Calculated properties

Compound	Case	Theory	Remark	Result
substrate-free ultrathin HfO2 film (polar orthorhombic Pmn21 parent phase, (110) orientation, 5 cation layers)	indexed on a 3.4 × 5.1 × 3.8 Å cell, in-plane lattice relaxed, with areas as cut, bare	one-shot HSE06 on r2SCAN+rVV10 orbitals and geometries	not checked against measurements; the film left that phase as it relaxed, and what it became depends on the search	surface excess energy per unit area relative to the parent crystal, averaged over both sides 1.064 J m⁻²; energy difference E − E_m (m: bulk monoclinic P21/c phase) 446.0 meV per cation
free-standing ZrO2 slab (parent phase: polar orthorhombic Pca21, orientation: (001), cation layers: 6)	polar axis c, with 1 × (O²⁻ added on the positive face and O²⁻ taken off on the negative face) per 27 Å² cell, faces named by its polarization as cut	HSE06 on r2SCAN+rVV10 geometries	not checked against measurements; the film left that phase as it relaxed, and what it became depends on the search	surface excess energy per unit area relative to the parent crystal, averaged over both sides 1.462 J m⁻²; energy difference E − E_m (m: bulk monoclinic P21/c phase) 468.7 meV per cation; vacuum level (VL) offset of the +P face with respect to the −P face -0.26 eV
free-standing Hf0.5Zr0.5O2 slab (parent phase: polar orthorhombic Pca21, orientation: (111), cation layers: 5)	polar axis c, Hf and Zr in alternate planes, with 1 × (O²⁻ added on the positive face and O²⁻ taken off on the negative face) per 45 Å² cell	PBEsol on r2SCAN+rVV10 geometries	not checked against measurements; includes the effect of the field from its faces' net charge; it may have no barrier to the lower form; only metastable	surface excess energy per unit area relative to the parent crystal, averaged over both sides 1.556 J m⁻²; energy difference E − E_m (m: bulk monoclinic P21/c phase) 496.0 meV per cation; surface charge-pair formation energy E_f with respect to the clean film (per pair, negative when favoured) 1.165 eV